Cs$_3$NdPm$_2$S$_6$ (space group No. 12) by HSE06 hybrid DFT (remark: 4f levels left out) -> calculated E$_g$^dir 3.27 eV
Zr2ON2 (space group P1) by HSE06 hybrid DFT -> calculated E$_g$^dir 2.94 eV, bandgap calculated with spin–orbit coupling (SOC) 2.85 eV